crystal, space group, theory, remark, formation energy [eV per atom]
Al₄NPAs₂, "P-4m2, No. 115", DFT-PBEsol, -, -0.51
CsRbCaFeH₆, "P3m1, No. 156", DFT (LDA), doubtful: it includes the strain energy of another functional's geometry, -0.33
Cr2Fe3Sn3, Pmmm, SevenNet-0 (machine-learned potential), -, 0.21
ZrV₂C₂, "Immm, No. 71", PET-MAD-S 1.6 (machine-learned potential), -, -0.75
Sr₃HfTiMnO₉, "P3m1, No. 156", DFT-PBEsol, -, -3.06
Pb2NbO4, I4/mmm, SCAN+rVV10, -, -1.88
TiZr₂C₂, "Immm, No. 71", r2SCAN+rVV10, doubtful: it includes the strain energy of another functional's geometry, -0.83
BaAl₂Sn₂O₈, "P-3, No. 147", SevenNet-l3i5 (machine-learned potential), -, -2.29
CdSn4Se5, R-3m, DFT-r2SCAN, -, -0.45
GeMn2F6, P-31m, DFT-HSE06, -, -2.57
YAuOS, "Cmme, No. 67", DFT-r2SCAN, -, -2.18
CuSn3O4, I4mm, r2SCAN+D3(BJ), not the ground state, -1.16
Fr₃HCl₂, "P-3m1, No. 164", DFT-PBEsol, -, -1.32
HgMgTe₂, "P6₃mc, No. 186", PET-OMAD-S (machine-learned potential), -, -0.47
CaZn₇O₈, "P3m1, No. 156", DFT-HSE06, doubtful: it includes the strain energy of another functional's geometry, -1.71
IrNi₆Au, "P4/mmm, No. 123", SevenNet-0 (machine-learned potential), -, 0.06
Ag2Sn3SiAs6, P1, MACE-MPA-0 (machine-learned potential), -, -0.02
La₃AgN₃, "P4/mmm, No. 123", DFT-r2SCAN, -, -1.21
Rb2SrCdBi2, P-4m2, DFT-HSE06, -, -0.62
Ti₂GeSiO₈, "I-4, No. 82", DFT-PBEsol, -, -2.63
Cr2Ru3Al, P4/mmm, DFT-PBEsol, -, -0.13
Pt₂AgNiSi₄, "Pm, No. 6", DFT-PBEsol, -, -0.42
C₇H₁₀Se₅, "P1, No. 1", DFT-HSE06, doubtful: it includes the strain energy of another functional's geometry, 0.07
AuScO₂, "R-3m, No. 166", SevenNet-l3i5 (machine-learned potential), -, -2.22
MgC₄O₄, "I4₁/amd, No. 141", DFT-HSE06, -, -0.99
FePt₂B, "Pnma, No. 62", DFT-PBEsol, -, -0.16
Hf2AlC MAX phase, P63/mmc, DFT-r2SCAN, -, -0.80
Mn2Ta5, I4/mmm, MACE-MPA-0 (machine-learned potential), -, 0.00
Pd₂Si₃, "P6₃/mmc, No. 194", DFT-PBEsol, -, -0.38
LiYbPb, "P-6m2, No. 187", DFT-r2SCAN, -, -0.65
Ru₂PdNiSiGe₃, "Cm, No. 8", DFT-r2SCAN, -, -0.35
TiGe, "Cmmm, No. 65", DFT-PBEsol, -, -0.54